Computed values

manganese disulfide (MnS₂) in Pnnm, +3% biaxial strain in the (001) plane
functional: DFT-PBE
magnetization M: 0.00 μB/atom